formula, case, method, calculated bandgap energy [eV], observed
4H-silver, +2.4% uniaxial strain along [11-20], LDA, 0.00, "unstrained Ag (Fm-3m): band gap 0 eV (a metal, no gap)"
gamma-yttrium disilicate, -, HSE06, 6.73, -